Computed values

compound; symmetry; method; valence-band spin splitting Δ_v [meV]; linear spin-splitting coefficient for holes [eV Å]; conduction-band spin splitting Δ_c [meV]; linear spin-splitting coefficient of the conduction band [eV Å]
CuIn2S3Cl; R-3m, no. 166; r2SCAN+SOC; 0.00; 0.00; 0.00; 0.00
AuInS2; P63/mmc, no. 194; r2SCAN+SOC; 0.00; 0.00; 0.00; 0.00